Calculated properties

| Compound | System | Functional | Remark | Mean energy of the lowest majority-spin Ti d level in the conduction band (above the valence band edge) [eV] | Bottom of the lowest majority-spin Ti d level in the conduction band (above the valence band edge) [eV] | Top of the lowest majority-spin Ti d level in the conduction band (above the valence band edge) [eV] | Filling of the lowest majority-spin Ti d level in the conduction band [%] | Share on Ti of the lowest majority-spin Ti d level in the conduction band [%] |
|---|---|---|---|---|---|---|---|---|
| α-Ga2O3 (R-3c) with Ti on 3.12% of the Ga sites (1.3×10²¹ cm⁻³) | periodic array of neutral dopants, at the undoped r2SCAN lattice, site symmetry 1, no spin-orbit coupling | TASK on r2SCAN geometries | not checked against measurements; another form is close in energy, and other methods may prefer it | 5.25 | 5.17 | 5.39 | 0.0 | 86 |